Within GGA-PBEsol, monoclinic Cu2CdSiSeTe3 (Cm) is found to have a lowest zone-centre optic mode frequency (negative when imaginary) of 41.11 1/cm.
LiScPtSi (F-43m) was studied in WC, where its lowest zone-centre optic mode frequency (negative when imaginary) equals 186.2 1/cm.
Within r2SCAN meta-GGA, rhombohedral magnesium carbodiimide (MgCN2) (R-3m) is found to have a lowest zone-centre optic mode frequency (negative when imaginary) of 261.3 1/cm and a κL perpendicular to c at 300 K of 24.11 W/m-K.
γ-magnesium orthogermanate (P = 3 GPa) was studied in GGA-PBEsol, where its lowest zone-centre optic mode frequency (negative when imaginary) equals 207.8 1/cm, its lattice thermal conductivity at 300 K, averaged over x, y and z equals 37.50 W/m-K and its κl,avg (300 K, no isotope scattering) equals 39.30 W/m-K.
Within GGA-PBEsol, TiTaMoRu3 (P3m1) is found to have a lowest zone-centre optic mode frequency (negative when imaginary) of 92.78 1/cm.
Within GGA-PBEsol, tetragonal Sr4Sb2O (I4mm) (+1% [001] uniaxial strain) is found to have a lowest zone-centre optic mode frequency (negative when imaginary) of 66.62 1/cm.
Within GGA-PBEsol, monoclinic Ta3RuCN3 (Pm) is found to have a lowest zone-centre optic mode frequency (negative when imaginary) of 135.9 1/cm.
Ti2Pt (I4/mmm) was studied in GGA-PBEsol, where its lowest zone-centre optic mode frequency (negative when imaginary) equals 147.3 1/cm.
Sc3Au2Zn3 (P-62m) was studied in GGA-PBEsol, where its lowest zone-centre optic mode frequency (negative when imaginary) equals 35.82 1/cm.
rhombohedral CsAcOSe (R3m) was studied in r2SCAN meta-GGA, where its lowest zone-centre optic mode frequency (negative when imaginary) equals 44.61 1/cm, its ε∞ (isotropic average) equals 4.336, its isotropically averaged refractive index n(λ → ∞) equals 2.082 and its birefringence n∥ − n⊥ relative to the optic axis equals -0.080.
Within SevenNet-l3i5 (machine-learned potential), rhombohedral HgBe3S3Te (R3m) is found to have a lowest zone-centre optic mode frequency (negative when imaginary) of 15.84 1/cm.
HfSi2C3 (P3m1) was studied in r2SCAN meta-GGA, where its lowest zone-centre optic mode frequency (negative when imaginary) equals -27.81 1/cm, its ε∞ (isotropic average) equals 10.08 and its isotropically averaged refractive index n(λ → ∞) equals 3.175.